First-principles data

Within r2SCAN meta-GGA, Bi<sub>2</sub>Ba<sub>2</sub>OSe<sub>4</sub> (#11) is found to have a formation energy of -1.5 eV per atom.